Crystal & Symmetry & System & Theory & Remark & Result \\
\hline
WSSe & R3m, no. 160 & freestanding sheet, N = 2 layers & PBE+D3(BJ) & - & direction-averaged hole mass m$_h$ (harmonic mean) 0.987 mₑ \\
Ca10ZnCdO12 & C2/m & - & r2SCAN meta-GGA & doubtful & direction-averaged hole mass m$_h$ (harmonic mean) 1.443 mₑ \\
Al$_2$GaAs$_3$ & P1, no. 1 & - & DFT (PBE) & - & direction-averaged hole mass m$_h$ (harmonic mean) 0.206 mₑ \\
SeS2 & C2 & - & DFT-LDA & - & direction-averaged hole mass m$_h$ (harmonic mean) 0.291 mₑ; alloy formation energy referenced to the P3221 phases of selenium and sulfur 25.34 meV atom⁻¹ \\
HgZnSe$_2$O$_8$ & Pm, no. 6 & - & PBE+D3(BJ) & - & direction-averaged hole mass m$_h$ (harmonic mean) 1.681 mₑ \\
Cd$_2$Zn$_2$SnGeO$_8$ & Pmm2, no. 25 & - & DFT (PBEsol) & doubtful & direction-averaged hole mass m$_h$ (harmonic mean) 2.574 mₑ \\
WMoS3Se & Cm & sheet, 1 layer & PBE+D3(BJ) & - & direction-averaged hole mass m$_h$ (harmonic mean) 0.528 mₑ \\
CdPb$_3$O$_4$ & P4mm, no. 99 & freestanding sheet, N = 2 layers & DFT-LDA & - & direction-averaged hole mass m$_h$ (harmonic mean) 0.639 mₑ \\
InGaSSe & Cm, no. 8 & - & PBE+D3(BJ) & - & direction-averaged hole mass m$_h$ (harmonic mean) 0.241 mₑ \\
InGa3P3As & P1 & - & r2SCAN meta-GGA & - & direction-averaged hole mass m$_h$ (harmonic mean) 0.198 mₑ \\
ZnZrO3 & C2/m & - & DFT (PBE) & - & direction-averaged hole mass m$_h$ (harmonic mean) 0.889 mₑ; Hill shear modulus 62.62 GPa; Young's modulus E in the Hill approximation 160.9 GPa \\
Cs$_2$AgBiI$_4$Br$_2$ & I4/mmm, no. 139 & - & DFT (PBE) & - & direction-averaged hole mass m$_h$ (harmonic mean) 0.311 mₑ \\